r2SCAN ΔSCF run on 4H-silicon carbide, F–Ti complex (F_C–Ti_Si), 4H polytype, charge -1, on the C site with 4 Si at 1.89 Å and the Si site with 4 C at 1.89 to 1.90 Å, atom: Ti with 3 C at 2.00 to 2.13 Å and 1 F at 2.04 Å, part of the defect (remark: such values missed their lab check, which had only other elements) finished: initial-state part of the Ti 2p shift (relative to Ti on Si's site at charge 0) = -0.61 eV
RPBE run on H diffusion along the coincidence interface of Cu(111) with Ta-terminated trigonal Ta2N(0001), 13:9 surface unit cells, twist angle 13.9°, in-plane strain in Ta2N of -1.2% and -1.2% (remark: the same calculation in r2SCAN missed its lab check; an idealized interface) finished: energy of the substitutional H above the most stable state of H there = 0.54 eV, energy of the interstitial H above the most stable state of H there = 0.00 eV
DD-r2SCAN run on monoclinic zirconium dioxide (No. 14), O-site F, on O bonded to 3 Zr at 2.09 Å on average, magnetization 0 μB per cell at charge +1 and 1 μB per cell at charge 0 finished: transition level above valence band (+1/0) = 5.53 eV, transition level below conduction band (+1/0) = 0.48 eV
harmonic transition-state theory on RPBE//rev-vdW-DF2 run on H2(ads) → 2 H(ads) on Al/Ir-terminated IrAl(110), Cl precoverage 8.8 nm⁻², 1.02 nm² of surface per periodic cell (remark: the barrier may be too low, as DFT didn't follow the whole path) finished: log10 of the forward rate constant in s⁻¹ (200 °C) = -11.6, log10 of the forward rate constant in s⁻¹ (300 °C) = -8.0, log10 of the forward rate constant in s⁻¹ (400 °C) = -5.4, log10 of the reaction probability per collision from the gas (300 °C, if the layer doesn't block it) = -20.0
r2SCAN+rVV10 run on clean Mo(110), band of the symmetric Mo-C stretch of CH2 bonded to three Mo (mixed with the rock of CH2 bonded to three Mo; 2 modes per cell) at the reacting site after the step Me* → CH2* + H* (earlier: Me is adsorbed alone), cell covering 1.1 square nanometres (remark: the product may have lower forms) finished: mean length of the stretching bonds = 2.215 Å, Cartesian force constant between the bond's two atoms (along the bond) = 5.3 eV/Å², share of the named motion in the band = 48 %
HSE06-D3(BJ)//r2SCAN+rVV10 run on SiO2 (amorphous, F coverage 4.1 nm⁻²), etch step (*O)SiF3 + FNO(g) → *ONO + SiF4(g) (FNO breaking the last Si-O back bond; once the site has reacted with 2 HF), at the Si atom initially coordinated to three F at 1.56, 1.57 and 1.57 Å and one O at 1.60 Å, breaking the 1.60 Å bond, 1.45 nm² supercell (remark: one edge is a state of the slab's back; one patch of a glass that a learned potential made; one site of one small amorphous model; the surface is metastable, as it has a lower form) finished: calculated gap of the thin slab with its surface states (before the step) = 7.71 eV, highest occupied level of the slab (before the step, relative to vacuum) = -9.67 eV, lowest unoccupied level of the slab (before the step, relative to vacuum) = -1.96 eV, calculated gap of the thin slab with its surface states (after the step, with any gaseous product gone) = 4.95 eV, highest occupied level of the slab (after the step, with any gaseous product gone, relative to vacuum) = -8.48 eV, lowest unoccupied level of the slab (after the step, with any gaseous product gone, relative to vacuum) = -3.54 eV
r2SCAN run on wurtzite GaN (P63mc), interstitial Zn, neutral finished: distance from Zn to N (the nearest N) = 1.98 Å, stretching force constant between Zn and N (the nearest N) = 8.0 eV/Å², distance from Zn to N (the 2nd to 3rd nearest N) = 2.15 Å, stretching force constant between Zn and N (the 2nd to 3rd nearest N) = 2.9 eV/Å², distance from Zn to Ga (the nearest Ga) = 2.20 Å, stretching force constant between Zn and Ga (the nearest Ga) = 13.0 eV/Å²
RPBE on r2SCAN geometries run on ScAl (No. 221), Sc-site Zr (remark: not checked against measurements) finished: solution energy (against bulk Zr and bulk Sc) = 0.22 eV
PBE0-D3(BJ)/SMD//B3LYP-D4 with 12 explicit outer waters run on [Ce(H2O)8]^3+ + C2O4^2- = [Ce(C2O4)(H2O)7]^+ + H2O (aqueous), ligand, in any protonation state: oxalate (remark: the same calculation in ωB97M-V/SMD missed its lab check; the method's mean absolute error on like measurements is 3.3 log units) finished: log10 of the binding constant at 25 °C = 6.9
DD-r2SCAN + one-dimensional multiphonon theory with HSE06 coupling run on silicon (Si), Pt–C complex (Pt_Si–C_i), total spin moment of 0 μB in the 0 charge state and 1 μB in the -1 charge state, with a metastable structure in the 0 charge state (remark: the same atoms are lower as another defect; a lower electronic state was found; the carrier changes its orbital on the way; from an extrapolated curve; near or past the s-wave limit, so it only shows fast capture; such values missed their lab check badly, and real capture can be far faster) finished: direct multiphonon capture cross-section at 300 K (hole capture at charge -1) = 3.3e-13 cm²
optB88-vdW//rev-vdW-DF2 run on CCHCHCC/Rh(100) (remark: the same calculation in rev-vdW-DF2 missed its lab check) finished: formation energy (against CH4(g) and H2(g)) = 5.36 eV
LAK on r2SCAN geometries run on amorphous In-Ga-Zn oxide (In:Ga:Zn = 1:3:2), O atom (bonded to 1 In, 1 Ga and 2 Zn; 2.87 Å from the defect) at interstitial H (charge +1; as a hydroxyl; nearest metals Ga at 2.4 Å, Zn at 2.6 Å, In at 3.0 Å, Ga at 3.1 Å and Zn at 3.3 Å) (remark: such values missed their lab check; a learned potential made the glass) finished: quadrupole coupling C_Q of ¹⁷O = 1.55 MHz
rev-vdW-DF2 run on hydroxylated α-Al2O3(0001), with 15.3 bridging OH per nm², band of the symmetric Hf-O stretch of O bonded to two Al and Hf (mixed with the skeletal bend at Al bonded to six O; symmetric Al-O stretch of O bonded to two Al and Hf; one mode per cell) at the reacting site after the step O-H* + (O)2HfCl2* → (O)3HfCl* + HCl (earlier: HfCl4 binds at O-H and loses Cl as HCl, then the grafted group loses Cl as HCl to another O-H), 1.4 nm² cell (remark: such values missed their lab check in r2SCAN+rVV10; the product may have lower forms) finished: harmonic wavenumber = 869 cm-1
r2SCAN with a full core hole run on amorphous In-Ga oxide (In:Ga = 2:1), O atom (neighbours Ga at 1.90 Å (which has 4 O), In at 2.12 Å (6 O), In at 2.17 Å (6 O), In at 2.26 Å (6 O)), defect-free, quenched sample 6, 1 eV broadening, energy scale calibrated to ZnO's measured peak (remark: such values missed their lab check; a learned potential made the glass) finished: onset of the O K-edge absorption (where the cross-section reaches 0.25 Mb) = 532.81 eV, centroid of the O K-edge absorption (over 528 to 548 eV) = 538.57 eV, peak energy of the O K-edge absorption (1st of 3 peaks) = 534.3 eV, peak energy of the O K-edge absorption (2nd of 3 peaks) = 538.2 eV, peak energy of the O K-edge absorption (3rd of 3 peaks) = 543.9 eV
r2SCAN run on cubic calcium fluoride, Ca-site Y, total spin moment of 1 μB in the 0 charge state and 0 μB in the -1 charge state, with a metastable structure in the 0 charge state (remark: one charge is never the lowest (negative U); such energies were too low in their lab check) finished: vertical photoionization energy (electron release from charge -1) = 2.04 eV, vertical emission energy if radiative (hole capture at charge -1) = 5.99 eV
B3LYP-D4/C-PCM with no outer waters run on aqueous [TiF2(OH)2(H2O)2]⁻, distorted octahedral, doublet finished: bond length from Ti to F = 1.915 Å, bond length from Ti to hydroxide = 1.979 Å, bond length from Ti to water = 2.349 Å
rev-vdW-DF2 run on CH2* on Si-terminated C54-TiSi2(111) with 10.3 preadsorbed CH3* per nm², 1.36 nm² of surface per periodic cell (remark: the surface itself rearranges; the layer rearranges into a higher form than its reference, and a lower one may exist; an adsorbed state may be short-lived; the layer has a lower arrangement that the search missed; may include a further rebuilding of the surface) finished: net Bader charge on the adsorbate = -1.32 e, work function change on adsorption = 0.01 eV, highest harmonic wavenumber of the adsorbate = 3103 cm-1
r2SCAN with half a core hole run on amorphous mixed oxide of indium, gallium and zinc in the atomic proportions 2:1:3, O atom (neighbours Zn at 1.86 Å (which has 3 O), In at 2.15 Å (6 O), In at 2.17 Å (6 O), In at 2.31 Å (5 O); 2.54 Å from the defect) at an O vacancy (charge 0; the missing O was bonded to 2 In, 1 Ga and 1 Zn; nearest metals Ga at 1.7 Å, In at 2.1 Å, In at 2.4 Å, Zn at 2.7 Å and Zn at 2.9 Å) (remark: such values missed their lab check; a learned potential made the glass; it may ionize in a larger cell) finished: shift of the onset of the O K-edge absorption (relative to the same atom without the defect) = -0.23 eV, shift of the centroid of the O K-edge absorption (relative to the same atom without the defect) = -0.32 eV
r2SCAN run on PtAl (No. 198), freestanding 0.73 nm thick membrane with (100) surface orientation, made, thickness 6 atomic layers, each face terminated by Al and Pt and cut 0.92 Å above the subsurface Al/Pt layer, ordered N adatoms on the top face only, areal density 4.2 nm⁻² (remark: the adsorbed layer is unstable against desorbing as molecules) finished: relaxed interlayer spacing (layers 1 and 2 from the top) = 0.771 Å, relaxed interlayer spacing (layers 2 and 3 from the top) = 1.639 Å, relaxed interlayer spacing (layers 3 and 4 from the top) = 0.809 Å
rev-vdW-DF2 run on step in which adsorbed C2H5 and adsorbed O react to give adsorbed C2H4 and adsorbed OH on Ir(100) (remark: a lower path, on which other bonds change too, may exist) finished: C-H distance in the transition state (breaking bond) = 1.32 Å, H-O distance in the transition state (forming bond) = 1.34 Å, magnitude of the transition state's imaginary frequency (rigid slab) = 1439 cm-1, net Bader charge on the adsorbate in the transition state = -0.67 e, zero-point correction to the forward barrier = -0.15 eV
r2SCAN on HSE06 geometries run on carbon (C) (No. 227), Sc substitutional, Q = 0, S = 1/2, point group ~Cs finished: net spin on all the C atoms = 0.87 electrons, net spin on all the Sc atoms = 0.13 electrons
r2SCAN on r2SCAN+rVV10 geometries run on hydroxylated monoclinic (-111) HfO2 with surface densities of 2.3 × 10¹⁴ cm⁻² terminal OH, 2.3 × 10¹⁴ cm⁻² bridging OH and 2.3 × 10¹⁴ cm⁻² H2O, adsorbed product of the step O-H* + AlMe2(OiPr) → O-AlMe(OiPr)* + CH4, adsorbed at a surface density of 0.76 × 10¹⁴ per cm² (remark: the product may have lower forms) finished: shift of the vacuum level by the adsorbate (relative to the adsorbate-free surface) = -0.15 eV
LAK on r2SCAN geometries run on amorphous mixed oxide of indium, gallium and zinc in the atomic proportions 2:3:1, O atom (bonded to 1 In, 2 Ga and 1 Zn; 3.27 Å from the defect) at interstitial H (charge -1; as a hydroxyl; nearest metals Zn at 2.2 Å, In at 2.4 Å, In at 2.6 Å, In at 2.8 Å and Ga at 3.3 Å) (remark: such values missed their lab check; a learned potential made the glass; metals trap two of the electrons, and in HSE06 such forms are almost never as stable as charge +1) finished: quadrupole coupling C_Q of ¹⁷O = 3.92 MHz
rev-vdW-DF2 run on reaction AlH2(Me-amd)* → AlH(Me-amd)* + H* on Al-terminated Ni2Al3(10-11), Me-amd: N,N'-dimethylacetamidinate (remark: this method missed its lab check) finished: activation barrier from the adsorbed reactant = 0.71 eV, energy of the transition state relative to the gas-phase reactant = -2.21 eV